{"formula": "amorphous Ga2O3", "case": "Ga atom (neighbours O at 1.85, 1.87, 1.95 and 1.96 Å; H at 2.00 Å; nearest metal Ga at 3.12 Å; 1.83 Å from the defect) at an O vacancy holding one H (charge 0; as H on metal; the missing O was bonded to 3 Ga; nearest metals Ga at 1.8 Å, Ga at 2.0 Å, Ga at 2.6 Å, Ga at 2.7 Å and Ga at 3.0 Å)", "xc": "LAK on r2SCAN geometries", "remark": "not checked against measurements; a learned potential made the glass; it may ionize in a larger cell; the isotropic part lacks core polarization; this form is never the stable one in HSE06", "⁶⁹Ga isotropic hyperfine coupling constant [MHz]": 276, "⁶⁹Ga principal hyperfine coupling (smallest in magnitude) [MHz]": 270, "⁶⁹Ga HFC tensor principal value of intermediate magnitude [MHz]": 271, "⁶⁹Ga hyperfine tensor eigenvalue of greatest magnitude [MHz]": 288}
{"formula": "non-crystalline InGaZnO4", "case": "Ga atom (neighbours O at 1.86, 1.92, 1.96 and 1.98 Å; nearest metal Zn at 2.71 Å; 1.91 Å from the defect) with the most spin in its sphere at an O vacancy (charge +1; the missing O was bonded to 1 In, 1 Ga and 2 Zn; nearest metals Zn at 1.6 Å, Ga at 1.9 Å, Zn at 2.3 Å, In at 3.0 Å and Ga at 3.2 Å)", "xc": "LAK on r2SCAN geometries", "remark": "not checked against measurements; a learned potential made the glass; the structure isn't a minimum in HSE06; the isotropic part lacks core polarization; this form is never the stable one in HSE06", "⁶⁹Ga isotropic hyperfine coupling constant [MHz]": 1153, "⁶⁹Ga principal hyperfine coupling (smallest in magnitude) [MHz]": 1093, "⁶⁹Ga HFC tensor principal value of intermediate magnitude [MHz]": 1096, "⁶⁹Ga hyperfine tensor eigenvalue of greatest magnitude [MHz]": 1270}